Computed values

HfTi2Ga (Pmmm) by PET-MAD-S 1.6 (machine-learned potential) => incompressibility 103 GPa
PdSi2 (I4/mcm), on the lattice of CoSi2 by HSE06 (remark: without LO-TO splitting) => highest Γ-point phonon frequency 560 cm⁻¹
CoCu3Al2 (Cmmm) by r²SCAN+rVV10 => cell volume per atom 11.9 Å^3/atom
rutile SnO2 (P42/mnm), +1.2% shear strain between [001] and [110] by PBEsol => frequency of the lowest Γ-point optical mode (negative values denote imaginary frequencies) 104.2 cm⁻¹